Computed values

Task: estimate the HSE06 on r2SCAN geometries result for an O atom (bonded to 2 In and 2 Zn; to 3 In and 1 Zn without the defect; 2.73 Å from the defect) at interstitial H (charge -1; as H on metal; nearest metals In at 1.9 Å, In at 1.9 Å, In at 2.3 Å, In at 3.0 Å and Zn at 3.6 Å) in a-InZnO (In:Zn = 5:1) (remark: such values missed their lab check; a learned potential made the glass; usually not the lowest form at this charge).
Answer: ¹⁷O quadrupole coupling constant (C_Q) -3.02 MHz

Q: What does r2SCAN+rVV10 give for the reaction O-H* + Sn(iPr)(NMe2)3 → O-Sn(iPr)(NMe2)2* + HNMe2 (first ligand exchange) on a-InGaZnO4 at a surface coverage of 6.9 OH/nm² (cell area 1.16 nm²) (remark: one patch of a glass that a learned potential made)?
A: The ZPE correction to the activation energy relative to the adsorbed state is -0.09 eV, the zero-point energy correction to the transition-state energy relative to the separated reactants is -0.09 eV, the zero-point correction to the adsorption energy of the unreacted molecule is 0.00 eV and the ΔE_ZPE of reaction, separated products minus separated reactants is 0.01 eV.

Q: What does RPBE on r2SCAN+rVV10 geometries give for the W/o-HfO2/W stack in short circuit ((001)-oriented Pca2_1 film, (110)-oriented metal) (8 cation planes thick, bcc W strained to fit the film, abrupt single-domain model, polarization counted from cubic fluorite, with 1/2 N added for each outermost cation at its top interface, at the top electrode) (remark: the same calculation in r2SCAN+rVV10 missed its lab check; includes any change in the interface's bonding)?
A: The ΔΦB for electrons (P away from electrode − P toward electrode) is -0.04 eV.

Q: What does HSE give for an O vacancy with one H 3.6 Å away (charge 0; as H on metal; the missing O was bonded to 3 In; the metals nearest to the vacant site are In at 2.0 Å, In at 2.0 Å, In at 2.7 Å, In at 3.4 Å and In at 3.5 Å) in a-InZnO (In:Zn = 2:1) (remark: not checked against measurements; a learned potential made the glass; it may ionize in a larger cell)?
A: The ΔE vs. the mean of the q+1 and q−1 charge states (state q never stable if ΔE > 0) is 1.82 eV.

Task: estimate the DD-PBE0 on HSE06 geometries result for Mg on In's site next to Ti on In's site in bixbyite In2O3 (Ia-3) (charge +1, spin 1/2, on the In site with 6 O at a mean 2.18 Å and the In site with 6 O at a mean 2.19 Å, about C1 symmetry, nucleus: In with 6 O at 2.12 to 2.36 Å, 2.36 Å from the atom with the most spin) (remark: a lower, rearranged state exists; the isotropic part lacks core polarization).
Answer: Fermi contact hyperfine parameter a of ¹¹⁵In -28.0 MHz and b(¹¹⁵In) (A∥ = a + 2b) -1.36 MHz

Q: What does rev-vdW-DF2 give for the reaction Ni(dmap)2* → Ni(dmap)* + dmap* on Ni/Si-terminated NiSi(111) precovered with 1.3 dmap per nm² (1.54 nm² cell, dmap: 1-dimethylamino-2-propoxide) (remark: this method missed its lab check on clean surfaces' barriers; an earlier saddle may be higher)?
A: The activation energy from the adsorbed reactant is 0.43 eV, the apparent activation energy relative to the gas-phase reactant is -3.85 eV and the ΔETS relative to the clean surface (gas-phase reference for both) is 0.59 eV.

Task: estimate the RPBE on rescaled rev-vdW-DF2 geometries result for the CoAl(110) slab with one Nb atom substituted at the Co site 2.1 Å below its Al/Co-terminated surface (remark: the same calculation in rev-vdW-DF2 missed its lab check on pure metals; run without spin, though it may be magnetic).
Answer: Nb-on-Co substitutional formation energy E_form with chemical potentials from the elemental solids (Co ferromagnetic) 1.24 eV and segregation energy ΔE_seg referenced to a like site 4.1 Å beneath the surface (negative values favour this site) -1.28 eV

Q: What does HSE give for a Cu–Sc defect pair (Cu_{i}–Sc_{Hf}) in monoclinic HfO2 (lowest-energy structure taken separately for each charge) (remark: the supercell may bias an open shell's anisotropy; not checked against measurements)?
A: The dE_f/dε_∥ ((001) biaxial strain, tension positive, charge state +1, EF = E_VBM) is -106 meV/% and the formation energy change per unit tensile strain under [100] uniaxial stress, q = +1, EF at the valence band maximum is -53 meV/%.

Q: What does r²SCAN give for an In atom (bonded to 5 O; 3.33 Å from the defect) at an O vacancy (charge 0; the missing O was bonded to 2 In and 1 Ga; nearest metals Ga at 1.6 Å, In at 1.8 Å, In at 2.5 Å, In at 3.3 Å and In at 3.5 Å) in amorphous phase of In-Ga-Zn-O with 4:1:1 cation stoichiometry (remark: not checked against measurements; a learned potential made the glass; with the core hole its sign may differ)?
A: The ΔEB(In 1s, initial state) with respect to the pristine-film In average is -0.18 eV and the initial-state In 1s core-level binding energy shift relative to the same atom in the defect-free structure is -0.07 eV.

Task: estimate the PBE0-D3(BJ)/SMD//B3LYP-D4 result for the aqueous cleavage of the Si-Si bond of SiF3-SiH2PH2 (a cluster model of phosphorus-doped silicon) by water (associative reaction in pure water with 3 more waters included explicitly) (remark: this method missed its lab check; the change with temperature is unreliable).
Answer: log10 of the reaction rate per bond in 1/s from the Eyring equation for pure water at 80 °C -1.3 and log10 of the reaction rate per bond in 1/s from the Eyring equation for pure water at 160 °C -0.2

Q: What does binary-encounter-Bethe (BEB) theory on G0W0 levels//ωB97X-D3(BJ) give for gaseous MnCl3 (name: manganese trichloride) (remark: not checked against measurements)?
A: The peak electron-impact total ionization cross section (TICS) is 13.1 Å² and the incident electron energy at maximum ionization cross section is 74 eV.

Task: estimate the HSE06 on r2SCAN geometries result for crystalline BP (F-43m) containing 3.12 Si_P impurities per hundred P sites (1.3×10²¹ cm⁻³) (periodic neutral impurities, r2SCAN lattice of the undoped host, spin-orbit coupling neglected) (remark: this method missed its lab check).
Answer: m_opt (pristine host, rigid-band model, equal hole density) 0.414 m₀ and bare plasma energy for the same number of holes in the rigid bands of the undoped host 2.11 eV

Task: estimate the ωB97M-V/SMD//B3LYP-D4 result for Si–Si bond cleavage by aqueous NH2O⁻ at the (111)-like SiH-Si corner site of the H-terminated Si10 cage cluster (explicit solvation by 3 further H2O, 1 mol dm⁻³ etchant, by an associative mechanism) (remark: this method missed its lab check).
Answer: electronic energy of the entrance-channel complex relative to the separated-reactant asymptote -31.2 kJ/mol, electronic energy ΔE of the first TS (formation of the silicon-oxygen bond) with the isolated reactants as zero -29.2 kJ/mol, electronic energy of intermediate 1 (adduct) referenced to the infinitely separated reactants -54.7 kJ/mol, ΔE_elec of INT2 (bond broken, new group on the center) vs. separated reactants -19.8 kJ/mol, electronic energy of the hydrogen-transfer transition state (TS3) referenced to the infinitely separated reactants 32.1 kJ/mol and product complex (PC) electronic energy relative to infinitely separated reactants -86.6 kJ/mol

Q: What does rev-vdW-DF2 give for adsorbed H2O on Ru(0001) with preadsorbed Cl at 5.9 atoms/nm² (supercell area of 1.02 nm²)?
A: The shortest O–Ru bond length between adsorbate and surface is 2.24 Å and the d(O–H) in the adsorbate is 0.98 Å.

Task: estimate the RPBE//rev-vdW-DF2 result for the reaction Si3H8* → SiH3SiH2* + SiH3* on Si-terminated CoSi2(111) precovered with 5.4 Co per nm² (1.12 nm² cell) (remark: not checked against measurements; a pose with a barely broken bond is lower; an adsorbed state may be short-lived; it may split as it lands).
Answer: surface reaction energy ΔE, each adsorbate in its own cell -2.24 eV

Q: What does HSE06 on r2SCAN geometries give for an In atom (with a share of the trapped electrons; neighbours O at 2.22, 2.26, 2.28 and 2.49 Å; nearest metal Ga at 2.80 Å; 2.67 Å from the defect) at interstitial H (charge -1; as a hydroxyl; nearest metals Ga at 2.5 Å, In at 2.7 Å, In at 2.8 Å, In at 3.0 Å and In at 3.1 Å) in amorphous In-Ga oxide (In:Ga = 2:1) (remark: such values missed their lab check, which had only other elements; a learned potential made the glass; it may ionize in a larger cell; metals trap two of the electrons, and in HSE06 such forms are almost never as stable as charge +1; includes a lasting rearrangement of the glass)?
A: The ¹¹⁵In nuclear quadrupole coupling constant (C_Q) is 393 MHz and the quadrupolar asymmetry is 0.65.

Q: What does HSE give for Br migration by the interstitial mechanism in cubic BAs (F-43m) (path: the lowest for long-range travel, charge -1) (remark: not checked against measurements)?
A: The migration barrier is 1.09 eV.

Task: estimate the LAK on r2SCAN geometries result for an O atom (bonded to 1 In, 1 Ga and 1 Zn; 3.15 Å from the defect) at interstitial H (charge -1; as H on metal; nearest metals Zn at 1.7 Å, Ga at 1.9 Å, Ga at 2.8 Å, In at 2.8 Å and Zn at 2.9 Å) in amorphous phase of In-Ga-Zn-O with 1:3:6 cation stoichiometry (remark: such values missed their lab check; a learned potential made the glass; usually not the lowest form at this charge).
Answer: ¹⁷O quadrupole coupling constant (C_Q) 4.87 MHz

Task: estimate the PBEsol on r2SCAN geometries result for Ca on Zr's site in ZrSi2 (Cmcm) (rich limits set by the pure elements or spontaneous vacancies, ignoring other compounds) (remark: not checked against measurements).
Answer: solution energy of Ca under Zr-rich conditions, relative to bulk Ca 1.77 eV and solution energy of Ca under Si-rich conditions, relative to bulk Ca -0.51 eV

Task: estimate the GGA-PBEsol result for a single copper adatom on Al(111) whose surface layer is a quarter Ti (remark: the same calculation in r2SCAN+rVV10 missed its lab check on metal adatoms; the adatom is metastable, as it's lower once it enters or rearranges the surface; the added element's arrangement is assumed).
Answer: adsorption energy referenced to the isolated gas-phase atom (negative if bound) -3.115 eV

Task: estimate the PBEsol ΔSCF on r2SCAN+rVV10 geometries result for an O atom (in C2H3O2; bonded to C, and to Zr of the surface) of reacted acetic acid (split into C2H3O2 (on Zr) and H (on O)) on hydroxyl-covered monoclinic ZrO2(001) with a bridging OH density of 7.5 × 10¹⁴ cm⁻² (coverage = 0.93/nm2) (remark: its lab check passed, but had no case like this; other products may be lower).
Answer: O 1s BE (vs. E_vac of the adsorbate-free surface, one-point calibration to experiment) 536.64 eV and O 1s chemical shift referenced to the substrate's own O 1s line 1.51 eV

Task: estimate the r²SCAN result for O vacancy in the vicinity of the a-SiO2/a-HfO2 interface (1.3 Å into the amorphous HfO2 from interface 2, total charge +1, reaction: H in the O vacancy → the vacancy + H on a nearby anion) (remark: one path at one site in one model; only H's modes are counted; not checked against measurements).
Answer: ZPE correction to Ea,fwd with ordinary hydrogen (protium) -0.031 eV, zero-point energy correction to the forward activation energy, with deuterium -0.022 eV, ZPE(transition state) − ZPE(final state) for hydrogen -0.122 eV, ZPE(transition state) − ZPE(final state) for deuterium -0.087 eV, change in reaction energy due to zero-point energy, for hydrogen 0.092 eV and ZPE(final state) − ZPE(initial state), D isotope 0.065 eV

Task: estimate the binary-encounter-Bethe (BEB) theory on G0W0 levels//ωB97X-D3(BJ) result for gaseous AsH2I (name: iodoarsine) (remark: this method missed its lab check).
Answer: peak electron-impact total ionization cross section (TICS) 10.8 Å²

Task: estimate the r2SCAN on r2SCAN+rVV10 geometries result for intact adsorbed ZrCp(NMe2)3 on bare, unpassivated (001) surface of the C54 polymorph of TiSi2 (coverage = 0.64/nm2) (remark: the thin slab distorts; the surface is metastable, as it has a lower form; at best metastable, as a reacted form is lower).
Answer: work function of the adsorbate-covered surface 2.97 eV